Relaxed structures from a DFT study of the etch step (*N)2Si(OH)2 + H2O(g) + H2O(g) → (*N)Si(OH)3 + *NH + H2O(g) (H2O breaking the Si-N back bond, with a second H2O as the proton's relay; once the site has reacted with 1 H2O; the site also has a dative bond to *NH2) on β-Si3N4(0001) with 6.0 NH2 and 6.0 NH per nm²

They can include metastable forms, forms that only their symmetry keeps from distorting, and reference structures, such as a clean host or a free molecule. Many lattices were held, and may come from another functional. Learned potentials proposed many of the starting structures, and made any amorphous part.

A slab (46 H, 68 N, 2 O and 45 Si atoms), relaxed in r2SCAN+rVV10 with the first 60 atoms held:
161
Lattice="13.1581 0 0 -6.5791 11.3953 0 0 0 22.5" pbc="T T F"
H 10.907 0.976 6
H 6.859 1.361 6
H 1.971 1.461 6
H 4.328 4.775 6
H 0.28 5.159 6
H 8.55 5.26 6
H -2.251 8.573 6
H 6.859 8.958 6
H 1.971 9.058 6
H 4.546 1.866 6.36
H -0.657 2.727 6.36
H 9.269 3.005 6.359
H -2.033 5.664 6.36
H 5.922 6.525 6.36
H 2.689 6.803 6.359
H 4.546 9.463 6.36
H -0.657 10.323 6.36
H -3.89 10.602 6.359
N 8.772 0 7.197
Si 10.487 0.212 7.197
Si 7.731 1.379 7.197
Si 1.52 2.207 7.197
N -0.203 2.392 7.197
N 4.609 2.426 7.197
N 8.752 2.779 7.197
N 2.193 3.798 7.197
Si 3.908 4.011 7.197
Si 1.152 5.177 7.197
Si 8.099 6.006 7.197
N -1.97 6.225 7.197
N 6.376 6.191 7.197
N 2.173 6.577 7.197
N -4.386 7.597 7.197
Si -2.672 7.809 7.197
Si 7.731 8.975 7.197
Si 1.52 9.804 7.197
N -0.203 9.989 7.197
N 4.609 10.023 7.197
N -4.406 10.375 7.197
N 4.386 0 8.649
N 10.985 1.02 8.649
N 1.97 1.372 8.649
N 6.783 1.406 8.649
Si 5.059 1.591 8.649
Si -1.152 2.42 8.649
Si 9.251 3.586 8.649
N -2.193 3.799 8.649
N 4.406 4.818 8.649
N 0.203 5.205 8.649
N 8.549 5.171 8.649
Si -1.52 5.389 8.649
Si 5.427 6.218 8.649
Si 2.672 7.384 8.649
N 4.386 7.597 8.649
N -2.173 8.617 8.649
N 1.97 8.969 8.649
N 6.782 9.003 8.649
Si 5.059 9.188 8.649
Si -1.152 10.017 8.649
Si -3.908 11.183 8.649
Si 10.506 0.197 10.109
Si 7.741 1.378 10.096
Si 1.516 2.19 10.147
N -0.219 2.404 10.105
N 4.619 2.414 10.089
N 8.755 2.785 10.087
N 2.19 3.786 10.119
Si 3.907 3.996 10.098
Si 1.161 5.176 10.095
Si 8.074 6.009 10.099
N -1.967 6.222 10.082
N 6.352 6.182 10.099
N 2.176 6.585 10.088
N 8.769 7.596 10.13
Si -2.671 7.803 10.097
Si 7.74 8.99 10.098
Si 1.509 9.8 10.103
N -0.215 9.989 10.093
N 4.63 10.01 10.098
N -4.39 10.384 10.093
N 2.207 11.391 10.135
N 6.804 1.403 11.546
Si 5.083 1.594 11.549
Si -1.214 2.449 11.508
Si 9.217 3.608 11.538
N 0.204 5.205 11.543
Si -1.51 5.402 11.533
Si 2.672 7.389 11.548
N 4.389 0.004 11.641
N 11.017 1 11.583
N 1.905 1.347 11.619
N 10.927 3.826 11.595
N 4.37 4.801 11.553
N 8.506 5.171 11.552
Si 5.398 6.182 11.56
N 4.389 7.588 11.638
N -2.163 8.593 11.555
N 1.951 8.962 11.554
N 6.803 9.012 11.556
Si 5.082 9.168 11.554
Si -1.164 10.007 11.552
Si -3.91 11.197 11.558
N 4.621 2.478 12.917
N 8.756 2.715 12.921
N -2.018 6.238 12.928
N 6.403 6.196 12.946
N 2.19 6.5 12.922
N -0.159 10.013 12.936
N 4.551 10.019 12.932
N -4.341 10.253 12.931
Si 10.477 0.19 13.034
Si 7.722 1.353 13.011
N -0.296 2.648 13.022
Si 3.82 3.981 13
Si 1.172 5.136 12.991
Si 8.095 5.983 13.022
Si -2.678 7.807 13.011
Si 7.737 8.914 13.008
Si 1.535 9.794 13.016
N 2.111 3.714 13.123
Si 1.471 2.003 13.242
N 8.779 7.559 13.182
N 2.192 11.388 13.175
H -0.426 3.605 13.385
H 4.208 1.862 13.62
H 9.464 2.781 13.646
H -2.429 5.6 13.61
H 2.947 6.435 13.606
H 6.055 6.858 13.64
H 4.119 9.382 13.604
H -3.565 10.172 13.591
H -0.492 10.702 13.613
H -0.87 2.112 13.69
H -5.501 11.26 13.778
O 0.54 0.669 13.904
N 6.733 1.292 14.422
N 4.235 4.898 14.416
N 0.145 5.121 14.389
N 8.656 5.143 14.43
N -2.232 8.704 14.421
N 6.73 8.877 14.408
N 2.099 8.957 14.414
N 10.992 1.007 14.473
O 2.628 1.706 14.492
H -0.476 5.903 14.541
H 1.813 7.996 14.54
H -1.251 8.923 14.534
H 6.059 9.627 14.509
H 6.046 2.019 14.563
H 8.256 4.23 14.601
H 5.222 5.073 14.556
H 11.913 0.721 14.803
H 2.355 0.93 14.988
H 10.319 1.047 15.225
H 0.593 4.808 15.24
H 7.193 1.021 15.28
H 3.819 4.504 15.252
H 8.619 5.709 15.269
H -2.641 8.367 15.283
H 7.224 8.709 15.274
H 2.067 9.479 15.279

A slab (46 H, 68 N, 2 O and 45 Si atoms), relaxed in r2SCAN+rVV10 with the first 60 atoms held:
161
Lattice="13.1581 0 0 -6.5791 11.3953 0 0 0 27.5" pbc="T T F"
H 10.907 0.976 6
H 6.859 1.361 6
H 1.971 1.461 6
H 4.328 4.775 6
H 0.28 5.159 6
H 8.55 5.26 6
H -2.251 8.573 6
H 6.859 8.958 6
H 1.971 9.058 6
H 4.546 1.866 6.36
H -0.657 2.727 6.36
H 9.269 3.005 6.359
H -2.033 5.664 6.36
H 5.922 6.525 6.36
H 2.689 6.803 6.359
H 4.546 9.463 6.36
H -0.657 10.323 6.36
H -3.89 10.602 6.359
N 8.772 0 7.197
Si 10.487 0.212 7.197
Si 7.731 1.379 7.197
Si 1.52 2.207 7.197
N -0.203 2.392 7.197
N 4.609 2.426 7.197
N 8.752 2.779 7.197
N 2.193 3.798 7.197
Si 3.908 4.011 7.197
Si 1.152 5.177 7.197
Si 8.099 6.006 7.197
N -1.97 6.225 7.197
N 6.376 6.191 7.197
N 2.173 6.577 7.197
N -4.386 7.597 7.197
Si -2.672 7.809 7.197
Si 7.731 8.975 7.197
Si 1.52 9.804 7.197
N -0.203 9.989 7.197
N 4.609 10.023 7.197
N -4.406 10.375 7.197
N 4.386 0 8.649
N 10.985 1.02 8.649
N 1.97 1.372 8.649
N 6.783 1.406 8.649
Si 5.059 1.591 8.649
Si -1.152 2.42 8.649
Si 9.251 3.586 8.649
N -2.193 3.799 8.649
N 4.406 4.818 8.649
N 0.203 5.205 8.649
N 8.549 5.171 8.649
Si -1.52 5.389 8.649
Si 5.427 6.218 8.649
Si 2.672 7.384 8.649
N 4.386 7.597 8.649
N -2.173 8.617 8.649
N 1.97 8.969 8.649
N 6.782 9.003 8.649
Si 5.059 9.188 8.649
Si -1.152 10.017 8.649
Si -3.908 11.183 8.649
Si 10.507 0.197 10.109
Si 7.741 1.378 10.096
Si 1.516 2.19 10.147
N -0.219 2.404 10.105
N 4.619 2.413 10.089
N 8.755 2.784 10.087
N 2.19 3.785 10.119
Si 3.907 3.996 10.098
Si 1.161 5.176 10.095
Si 8.074 6.008 10.099
N -1.967 6.222 10.082
N 6.352 6.182 10.099
N 2.176 6.585 10.088
N 8.769 7.596 10.132
Si -2.67 7.804 10.097
Si 7.741 8.99 10.098
Si 1.509 9.8 10.103
N -0.215 9.989 10.092
N 4.63 10.01 10.098
N -4.39 10.383 10.093
N 2.207 11.391 10.137
N 6.805 1.404 11.547
Si 5.084 1.594 11.55
Si -1.214 2.449 11.509
Si 9.217 3.608 11.538
N 0.204 5.205 11.542
Si -1.51 5.403 11.533
Si 2.671 7.388 11.548
N 4.39 0.004 11.64
N 11.017 1 11.583
N 1.905 1.347 11.618
N 10.927 3.826 11.595
N 4.37 4.8 11.553
N 8.505 5.171 11.552
Si 5.398 6.181 11.56
N 4.388 7.587 11.638
N -2.162 8.593 11.555
N 1.95 8.962 11.554
N 6.803 9.011 11.556
Si 5.082 9.167 11.553
Si -1.163 10.007 11.552
Si -3.909 11.197 11.558
N 4.619 2.477 12.918
N 8.757 2.715 12.921
N -2.018 6.238 12.928
N 6.403 6.197 12.945
N 2.188 6.5 12.922
N -0.159 10.014 12.937
N 4.551 10.017 12.931
N -4.34 10.252 12.93
Si 10.478 0.189 13.033
Si 7.723 1.354 13.012
N -0.297 2.648 13.023
Si 3.818 3.981 13
Si 1.171 5.136 12.991
Si 8.095 5.983 13.022
Si -2.678 7.806 13.011
Si 7.738 8.913 13.008
Si 1.535 9.795 13.016
N 2.11 3.713 13.121
Si 1.468 2.003 13.24
N 8.779 7.558 13.182
N 2.192 11.389 13.174
H -0.427 3.605 13.386
H 4.205 1.86 13.62
H 9.465 2.782 13.646
H -2.43 5.6 13.609
H 2.946 6.435 13.606
H 6.055 6.859 13.639
H 4.118 9.381 13.603
H -3.564 10.172 13.591
H -0.492 10.703 13.613
H -0.874 2.111 13.691
H -5.501 11.257 13.772
O 0.538 0.665 13.897
N 6.735 1.293 14.423
N 4.234 4.897 14.415
N 0.143 5.12 14.388
N 8.654 5.144 14.431
N -2.233 8.702 14.422
N 6.731 8.877 14.407
N 2.1 8.959 14.414
N 10.994 1.003 14.473
O 2.62 1.709 14.495
H -0.478 5.901 14.541
H 1.813 7.998 14.541
H -1.252 8.922 14.536
H 6.06 9.628 14.508
H 6.046 2.019 14.565
H 8.256 4.229 14.599
H 5.221 5.074 14.555
H 11.914 0.714 14.804
H 2.35 0.931 14.988
H 10.32 1.049 15.224
H 0.592 4.806 15.238
H 7.191 1.016 15.281
H 3.819 4.506 15.253
H 8.606 5.709 15.27
H -2.641 8.362 15.283
H 7.227 8.712 15.274
H 2.071 9.482 15.279

A slab (50 H, 68 N, 4 O and 45 Si atoms), relaxed in r2SCAN+rVV10 with the first 60 atoms held:
167
Lattice="13.1581 0 0 -6.5791 11.3953 0 0 0 27.5" pbc="T T F"
H 10.907 0.976 6
H 6.859 1.361 6
H 1.971 1.461 6
H 4.328 4.775 6
H 0.28 5.159 6
H 8.55 5.26 6
H -2.251 8.573 6
H 6.859 8.958 6
H 1.971 9.058 6
H 4.546 1.866 6.36
H -0.657 2.727 6.36
H 9.269 3.005 6.359
H -2.033 5.664 6.36
H 5.922 6.525 6.36
H 2.689 6.803 6.359
H 4.546 9.463 6.36
H -0.657 10.323 6.36
H -3.89 10.602 6.359
N 8.772 0 7.197
Si 10.487 0.212 7.197
Si 7.731 1.379 7.197
Si 1.52 2.207 7.197
N -0.203 2.392 7.197
N 4.609 2.426 7.197
N 8.752 2.779 7.197
N 2.193 3.798 7.197
Si 3.908 4.011 7.197
Si 1.152 5.177 7.197
Si 8.099 6.006 7.197
N -1.97 6.225 7.197
N 6.376 6.191 7.197
N 2.173 6.577 7.197
N -4.386 7.597 7.197
Si -2.672 7.809 7.197
Si 7.731 8.975 7.197
Si 1.52 9.804 7.197
N -0.203 9.989 7.197
N 4.609 10.023 7.197
N -4.406 10.375 7.197
N 4.386 0 8.649
N 10.985 1.02 8.649
N 1.97 1.372 8.649
N 6.783 1.406 8.649
Si 5.059 1.591 8.649
Si -1.152 2.42 8.649
Si 9.251 3.586 8.649
N -2.193 3.799 8.649
N 4.406 4.818 8.649
N 0.203 5.205 8.649
N 8.549 5.171 8.649
Si -1.52 5.389 8.649
Si 5.427 6.218 8.649
Si 2.672 7.384 8.649
N 4.386 7.597 8.649
N -2.173 8.617 8.649
N 1.97 8.969 8.649
N 6.782 9.003 8.649
Si 5.059 9.188 8.649
Si -1.152 10.017 8.649
Si -3.908 11.183 8.649
Si 10.496 0.196 10.098
Si 7.746 1.371 10.088
N -0.216 2.384 10.094
N 4.616 2.419 10.093
N 8.77 2.772 10.085
N 2.194 3.781 10.11
Si 3.901 4.007 10.09
Si 1.167 5.168 10.095
Si 8.091 6.01 10.094
N -1.954 6.212 10.098
N 6.37 6.205 10.082
N 2.175 6.587 10.09
N -4.383 7.6 10.122
Si -2.662 7.797 10.102
Si 7.738 8.985 10.098
Si 1.498 9.801 10.1
N -0.229 10 10.104
N 4.626 10.013 10.101
N -4.41 10.398 10.102
N 2.203 11.385 10.119
Si 1.52 2.184 10.164
N 6.797 1.362 11.526
Si 5.091 1.611 11.546
Si -1.181 2.413 11.511
Si 9.248 3.59 11.537
N 4.377 4.864 11.502
N 0.23 5.164 11.545
N 8.551 5.156 11.524
Si 5.425 6.218 11.537
N 1.954 8.97 11.548
N 10.991 0.998 11.569
N -2.188 3.797 11.65
Si -1.479 5.386 11.555
Si 2.663 7.391 11.553
N -2.18 8.604 11.552
N 6.782 8.982 11.551
Si 5.069 9.183 11.561
Si -1.187 10.013 11.567
Si -3.964 11.209 11.578
N 4.357 0.024 11.716
N 1.915 1.381 11.662
N 4.383 7.606 11.664
N 4.783 2.613 12.889
N 8.723 2.719 12.909
N 6.438 6.147 12.906
N -1.948 6.263 12.937
N 2.139 6.549 12.94
N -0.177 9.979 12.946
N -4.453 10.234 12.93
Si 10.409 0.24 13.023
Si 7.702 1.355 12.993
N -0.175 2.376 12.964
Si 3.941 4.093 12.983
Si 1.168 5.145 13.016
Si 8.131 5.942 13.001
Si -2.66 7.806 13.023
Si 7.72 8.825 12.996
Si 1.513 9.777 13.011
N 4.588 10.079 12.967
N 2.258 3.82 13.093
N 8.804 7.519 13.13
N 2.147 11.374 13.134
Si 1.696 2.22 13.374
H 3.51 0.817 13.55
H -0.353 1.48 13.454
H 9.447 2.726 13.627
H -0.513 3.097 13.614
H 2.89 6.514 13.632
H 6.1 6.786 13.628
H 4.15 9.44 13.638
H -3.718 10.196 13.637
H -2.295 5.633 13.659
H -0.551 10.587 13.671
H 4.793 2.108 13.763
H 5.976 10.83 13.818
H -5.661 11.095 13.871
O 2.839 1.197 14.132
O -6.516 11.389 14.288
N 0.186 5.021 14.405
N 4.318 4.973 14.419
N 8.693 5.139 14.419
N 6.756 8.582 14.422
N -2.28 8.694 14.437
N 2.111 8.988 14.424
N 10.735 1.142 14.464
N 6.762 1.31 14.454
H 8.34 4.221 14.644
H 1.808 8.041 14.602
H 5.28 5.147 14.666
H -0.435 5.756 14.7
H -1.329 8.894 14.698
H 6.395 2.182 14.812
H 6.119 9.272 14.784
H 11.64 1.19 14.913
O 1.045 2.43 14.992
H 0.483 4.372 15.125
H 7.201 0.793 15.206
H 10.015 1.017 15.163
H 3.753 4.72 15.219
H 8.772 5.723 15.241
H 7.331 8.242 15.185
H -2.93 8.764 15.208
H 2.106 9.546 15.268
H 1.589 1.987 15.646
H -3.955 11.37 15.554
H -5.254 10.741 15.966
O -4.311 10.708 16.176

A slab (50 H, 68 N, 4 O and 45 Si atoms), relaxed in r2SCAN+rVV10 with the first 60 atoms held:
167
Lattice="13.1581 0 0 -6.5791 11.3953 0 0 0 27.5" pbc="T T F"
H 10.907 0.976 6
H 6.859 1.361 6
H 1.971 1.461 6
H 4.328 4.775 6
H 0.28 5.159 6
H 8.55 5.26 6
H -2.251 8.573 6
H 6.859 8.958 6
H 1.971 9.058 6
H 4.546 1.866 6.36
H -0.657 2.727 6.36
H 9.269 3.005 6.359
H -2.033 5.664 6.36
H 5.922 6.525 6.36
H 2.689 6.803 6.359
H 4.546 9.463 6.36
H -0.657 10.323 6.36
H -3.89 10.602 6.359
N 8.772 0 7.197
Si 10.487 0.212 7.197
Si 7.731 1.379 7.197
Si 1.52 2.207 7.197
N -0.203 2.392 7.197
N 4.609 2.426 7.197
N 8.752 2.779 7.197
N 2.193 3.798 7.197
Si 3.908 4.011 7.197
Si 1.152 5.177 7.197
Si 8.099 6.006 7.197
N -1.97 6.225 7.197
N 6.376 6.191 7.197
N 2.173 6.577 7.197
N -4.386 7.597 7.197
Si -2.672 7.809 7.197
Si 7.731 8.975 7.197
Si 1.52 9.804 7.197
N -0.203 9.989 7.197
N 4.609 10.023 7.197
N -4.406 10.375 7.197
N 4.386 0 8.649
N 10.985 1.02 8.649
N 1.97 1.372 8.649
N 6.783 1.406 8.649
Si 5.059 1.591 8.649
Si -1.152 2.42 8.649
Si 9.251 3.586 8.649
N -2.193 3.799 8.649
N 4.406 4.818 8.649
N 0.203 5.205 8.649
N 8.549 5.171 8.649
Si -1.52 5.389 8.649
Si 5.427 6.218 8.649
Si 2.672 7.384 8.649
N 4.386 7.597 8.649
N -2.173 8.617 8.649
N 1.97 8.969 8.649
N 6.782 9.003 8.649
Si 5.059 9.188 8.649
Si -1.152 10.017 8.649
Si -3.908 11.183 8.649
N 8.784 0.018 10.148
Si 10.509 0.209 10.119
Si 7.731 1.399 10.109
Si 1.515 2.21 10.088
N -0.215 2.41 10.115
N 4.629 2.422 10.091
N 8.771 2.79 10.103
N 2.189 3.799 10.149
Si 3.91 3.996 10.108
Si 1.159 5.191 10.11
Si 8.081 5.997 10.101
N -1.961 6.219 10.082
N 6.352 6.157 10.101
N 2.176 6.595 10.09
N 8.765 7.582 10.114
Si -2.676 7.802 10.097
Si 7.736 8.969 10.096
Si 1.512 9.818 10.097
N -0.211 9.993 10.091
N 4.619 10.014 10.095
N -4.386 10.352 10.081
N 1.989 1.315 11.437
Si -1.505 5.412 11.542
Si 2.681 7.42 11.531
N -2.191 8.617 11.541
N 1.967 8.99 11.545
N 6.788 8.978 11.542
Si 5.084 9.165 11.541
Si -3.903 11.151 11.545
N 11.05 0.992 11.607
N 6.784 1.441 11.567
Si 5.052 1.587 11.561
Si -1.142 2.425 11.572
Si 9.258 3.61 11.555
N -2.175 3.809 11.646
N 4.355 4.792 11.584
N 0.219 5.232 11.57
N 8.545 5.177 11.551
Si 5.401 6.174 11.558
N 4.396 7.584 11.629
Si -1.163 10.002 11.552
N -2.183 11.387 11.639
H 2.316 1.917 12.181
N 4.43 2.429 12.925
N 8.765 2.723 12.929
N 6.426 6.155 12.926
N -2.061 6.283 12.885
N 2.206 6.578 12.92
N -0.153 10.004 12.932
N 4.55 9.999 12.94
N -4.451 10.342 12.943
Si 10.477 0.177 13.048
Si 7.721 1.37 13.024
Si 8.128 6.02 13.009
Si -2.703 7.854 13.024
Si 7.716 8.972 13.018
Si 1.536 9.806 13.014
Si 3.816 4.023 13.057
Si 1.112 5.296 13.065
N 8.755 7.614 13.133
N 8.77 0.007 13.168
N -0.302 2.551 13.213
N 2.096 3.896 13.368
H -0.663 3.467 13.536
H 3.945 1.788 13.565
H -2.32 5.663 13.646
H 2.948 6.545 13.616
H 4.031 9.367 13.558
H -0.506 10.666 13.623
H 5.999 6.68 13.68
H -4.459 11.05 13.694
H -0.929 1.907 13.795
H 9.262 3.02 13.76
Si 1.312 2.606 14.2
O 2.126 1.279 14.374
N 6.714 1.328 14.411
N 4.358 4.905 14.446
N 8.652 5.211 14.448
N 0.068 5.42 14.404
N 2.117 8.993 14.424
H 5.805 9.203 14.425
N 11.098 0.899 14.494
H 5.942 1.976 14.497
H -0.561 6.201 14.5
N -2.188 8.517 14.519
H -1.223 8.824 14.544
N 6.778 8.935 14.479
H 5.352 4.944 14.62
H 1.78 8.057 14.606
H 8.112 4.426 14.786
H -2.775 9.253 14.893
H 11.826 0.414 15.028
H 10.48 1.397 15.119
H 6.923 8.131 15.074
H 8.919 5.821 15.211
H 7.107 1.054 15.299
H 3.847 4.679 15.29
H 0.3 4.951 15.271
H 2.097 9.558 15.264
H 1.134 0.391 15.355
H 7.043 10.378 15.52
O 0.684 3.122 15.624
O -6.135 11.293 15.888
H 0.756 2.564 16.434
H 0.527 0.775 17.316
O 0.601 1.595 17.864
H 1.396 1.48 18.39

A slab (50 H, 68 N, 4 O and 45 Si atoms), relaxed in r2SCAN+rVV10 with the first 60 atoms held:
167
Lattice="13.1581 0 0 -6.5791 11.3953 0 0 0 27.5" pbc="T T F"
H 10.907 0.976 6
H 6.859 1.361 6
H 1.971 1.461 6
H 4.328 4.775 6
H 0.28 5.159 6
H 8.55 5.26 6
H -2.251 8.573 6
H 6.859 8.958 6
H 1.971 9.058 6
H 4.546 1.866 6.36
H -0.657 2.727 6.36
H 9.269 3.005 6.359
H -2.033 5.664 6.36
H 5.922 6.525 6.36
H 2.689 6.803 6.359
H 4.546 9.463 6.36
H -0.657 10.323 6.36
H -3.89 10.602 6.359
N 8.772 0 7.197
Si 10.487 0.212 7.197
Si 7.731 1.379 7.197
Si 1.52 2.207 7.197
N -0.203 2.392 7.197
N 4.609 2.426 7.197
N 8.752 2.779 7.197
N 2.193 3.798 7.197
Si 3.908 4.011 7.197
Si 1.152 5.177 7.197
Si 8.099 6.006 7.197
N -1.97 6.225 7.197
N 6.376 6.191 7.197
N 2.173 6.577 7.197
N -4.386 7.597 7.197
Si -2.672 7.809 7.197
Si 7.731 8.975 7.197
Si 1.52 9.804 7.197
N -0.203 9.989 7.197
N 4.609 10.023 7.197
N -4.406 10.375 7.197
N 4.386 0 8.649
N 10.985 1.02 8.649
N 1.97 1.372 8.649
N 6.783 1.406 8.649
Si 5.059 1.591 8.649
Si -1.152 2.42 8.649
Si 9.251 3.586 8.649
N -2.193 3.799 8.649
N 4.406 4.818 8.649
N 0.203 5.205 8.649
N 8.549 5.171 8.649
Si -1.52 5.389 8.649
Si 5.427 6.218 8.649
Si 2.672 7.384 8.649
N 4.386 7.597 8.649
N -2.173 8.617 8.649
N 1.97 8.969 8.649
N 6.782 9.003 8.649
Si 5.059 9.188 8.649
Si -1.152 10.017 8.649
Si -3.908 11.183 8.649
N 8.73 0.007 10.095
Si 10.441 0.23 10.096
Si 7.716 1.406 10.107
Si 1.526 2.215 10.092
N 4.607 2.423 10.094
N 8.752 2.795 10.093
N 2.182 3.819 10.138
Si 3.898 4.009 10.106
Si 1.158 5.208 10.116
Si 8.089 5.978 10.107
N -1.965 6.19 10.097
N 6.36 6.16 10.096
N 2.188 6.605 10.092
N 8.766 7.569 10.131
Si -2.67 7.778 10.093
Si 7.748 8.963 10.088
Si 1.497 9.816 10.084
N -0.221 9.967 10.091
N 4.621 10.046 10.092
N -4.357 10.327 10.066
N -0.209 2.359 10.157
N 2.134 1.347 11.415
N 8.571 5.145 11.548
Si 5.412 6.2 11.549
Si 2.714 7.46 11.508
N -2.177 8.581 11.544
N 1.966 9.006 11.533
N 6.803 9.05 11.542
Si 5.082 9.208 11.544
Si -1.154 9.966 11.545
Si -3.853 11.147 11.508
N 10.765 1.078 11.551
N 6.759 1.444 11.566
Si 5.025 1.585 11.556
Si 9.309 3.565 11.553
N 4.347 4.828 11.573
Si -1.504 5.345 11.555
N 0.236 5.297 11.595
N 4.425 7.622 11.607
N -2.152 11.358 11.642
Si -1.064 2.229 11.715
N -2.125 3.73 11.684
H 13.036 0.085 11.931
H 1.432 1.369 12.16
O -0.155 0.872 12.492
N 4.456 2.453 12.942
N -2.06 6.226 12.91
N 6.437 6.199 12.912
N 2.266 6.67 12.922
N -0.175 9.925 12.943
N 4.55 10.075 12.926
N -4.42 10.33 12.906
Si 10.385 0.216 12.998
Si 7.696 1.38 13.012
N 8.717 2.748 12.953
Si 8.132 5.99 12.993
Si -2.691 7.809 13.002
Si 7.732 8.952 13.007
Si 1.52 9.779 13.018
Si 3.854 4.07 13.06
Si 1.148 5.428 13.065
N 2.107 11.383 13.15
N 8.769 7.586 13.154
N 2.135 4.043 13.41
N -0.346 2.89 13.502
H -2.47 5.608 13.61
H 3.019 6.621 13.603
H 6.108 6.883 13.598
H 4.221 9.435 13.648
H 3.022 1.642 13.686
H 9.44 2.768 13.666
H -0.65 3.847 13.717
H -3.758 10.425 13.672
H -0.607 10.474 13.678
H 4.963 2.126 13.763
H -1.012 2.32 14.062
H 0.129 0.327 14.235
O 2.252 1.519 14.303
Si 1.31 2.844 14.265
N 4.456 4.881 14.45
N 8.674 5.185 14.432
N -2.237 8.664 14.44
N 6.725 8.806 14.405
N 10.784 1.07 14.475
N 6.736 1.427 14.466
H 5.437 5.092 14.548
N 0.157 5.606 14.453
H -0.602 6.269 14.457
N 2.097 9.017 14.454
H 8.327 4.25 14.595
H -1.25 8.756 14.638
H 1.79 8.081 14.678
H 6.2 9.621 14.693
H 6.587 2.325 14.908
H 11.524 0.678 15.048
H 9.969 1.194 15.063
O 0.179 0.268 15.22
H 6.949 0.733 15.17
H 7.244 8.457 15.202
H 1.135 0.189 15.337
H 3.982 4.708 15.325
H 8.617 5.75 15.27
H -2.742 8.361 15.264
H 2.136 9.612 15.271
H 0.495 5.339 15.365
O 1.009 3.23 15.842
H 0.679 2.479 16.346

A slab (50 H, 68 N, 4 O and 45 Si atoms), relaxed in r2SCAN+rVV10 with the first 60 atoms held:
167
Lattice="13.1581 0 0 -6.5791 11.3953 0 0 0 27.5" pbc="T T F"
H 10.907 0.976 6
H 6.859 1.361 6
H 1.971 1.461 6
H 4.328 4.775 6
H 0.28 5.159 6
H 8.55 5.26 6
H -2.251 8.573 6
H 6.859 8.958 6
H 1.971 9.058 6
H 4.546 1.866 6.36
H -0.657 2.727 6.36
H 9.269 3.005 6.359
H -2.033 5.664 6.36
H 5.922 6.525 6.36
H 2.689 6.803 6.359
H 4.546 9.463 6.36
H -0.657 10.323 6.36
H -3.89 10.602 6.359
N 8.772 0 7.197
Si 10.487 0.212 7.197
Si 7.731 1.379 7.197
Si 1.52 2.207 7.197
N -0.203 2.392 7.197
N 4.609 2.426 7.197
N 8.752 2.779 7.197
N 2.193 3.798 7.197
Si 3.908 4.011 7.197
Si 1.152 5.177 7.197
Si 8.099 6.006 7.197
N -1.97 6.225 7.197
N 6.376 6.191 7.197
N 2.173 6.577 7.197
N -4.386 7.597 7.197
Si -2.672 7.809 7.197
Si 7.731 8.975 7.197
Si 1.52 9.804 7.197
N -0.203 9.989 7.197
N 4.609 10.023 7.197
N -4.406 10.375 7.197
N 4.386 0 8.649
N 10.985 1.02 8.649
N 1.97 1.372 8.649
N 6.783 1.406 8.649
Si 5.059 1.591 8.649
Si -1.152 2.42 8.649
Si 9.251 3.586 8.649
N -2.193 3.799 8.649
N 4.406 4.818 8.649
N 0.203 5.205 8.649
N 8.549 5.171 8.649
Si -1.52 5.389 8.649
Si 5.427 6.218 8.649
Si 2.672 7.384 8.649
N 4.386 7.597 8.649
N -2.173 8.617 8.649
N 1.97 8.969 8.649
N 6.782 9.003 8.649
Si 5.059 9.188 8.649
Si -1.152 10.017 8.649
Si -3.908 11.183 8.649
N 8.772 0 10.119
Si 10.492 0.197 10.096
Si 7.739 1.389 10.102
Si 1.5 2.219 10.091
N -0.224 2.398 10.088
N 4.631 2.424 10.096
N 8.756 2.798 10.101
Si 3.911 4.004 10.109
Si 1.157 5.19 10.119
Si 8.086 6.004 10.1
N -1.934 6.216 10.103
N 6.359 6.182 10.092
N 2.173 6.596 10.093
N -4.384 7.591 10.131
Si -2.66 7.794 10.104
Si 7.743 8.985 10.101
Si 1.513 9.805 10.097
N -0.211 9.982 10.095
N 4.621 10.011 10.093
N -4.384 10.373 10.091
N 2.193 3.805 10.158
N 2.038 1.357 11.447
N 10.987 0.997 11.546
Si 5.075 1.58 11.547
Si -1.171 2.408 11.547
Si 5.406 6.216 11.541
Si 2.673 7.402 11.547
N 1.967 8.978 11.549
Si -3.886 11.191 11.541
N 6.802 1.401 11.564
Si 9.25 3.61 11.561
N -2.189 3.806 11.648
N 4.364 4.83 11.568
N 0.246 5.196 11.604
N 8.543 5.186 11.557
Si -1.48 5.382 11.567
N 4.391 7.61 11.639
N -2.174 8.605 11.557
N 6.808 9.038 11.562
Si 5.088 9.193 11.554
Si -1.153 9.998 11.551
N -2.171 11.381 11.64
H 2.112 1.961 12.262
N -0.203 2.396 12.919
N 4.613 2.465 12.942
N -2.034 6.257 12.93
N 6.449 6.253 12.887
N 2.21 6.511 12.925
N -0.143 9.986 12.931
N 4.575 10.046 12.949
Si 10.491 0.231 13.019
Si 7.756 1.35 13.009
N 8.759 2.732 12.953
Si 8.132 6.044 13.006
Si -2.678 7.836 13.022
Si 7.738 9.004 13.033
Si 1.547 9.795 13.015
N -4.425 10.389 12.951
Si 3.972 4.057 13.078
Si 1.167 5.159 13.097
N 2.207 11.377 13.144
H 0.336 1.582 13.169
N -4.381 7.636 13.183
N 2.281 3.875 13.546
H 5.357 2.292 13.645
H 9.547 2.639 13.601
H -2.469 5.624 13.603
H 2.962 6.516 13.613
H 4.084 9.416 13.588
H -0.438 2.967 13.717
H 5.982 6.693 13.671
H -3.757 10.481 13.712
H -0.677 10.186 13.767
H 3.684 1.732 14.213
N 10.847 1.127 14.448
N 6.783 1.51 14.445
N 4.633 4.883 14.435
N 0.114 5.218 14.447
N 8.662 5.217 14.417
H -0.649 5.878 14.405
N 2.1 8.97 14.426
H 5.938 9.549 14.44
H 8.476 4.232 14.528
H 5.636 4.908 14.546
N -2.194 8.685 14.46
N 6.842 9.091 14.514
H 1.8 8.017 14.58
H 11.777 1.438 14.687
H -1.248 8.521 14.783
H 6.447 0.688 14.928
O 3.096 1.703 15.017
Si 2.082 2.995 15.036
H 7.107 2.189 15.12
H 6.783 8.262 15.087
H -2.839 8.555 15.23
H 10.349 0.808 15.269
H 4.153 4.742 15.317
H 8.715 5.723 15.288
H 2.11 9.51 15.28
H 0.538 5.176 15.365
O 0.649 2.392 15.531
H -5.598 10.499 15.538
H 2.123 0.156 15.7
H 0.712 1.423 15.742
O -5.29 11.249 16.099
O 2.482 4.092 16.221
H 2.222 3.801 17.1
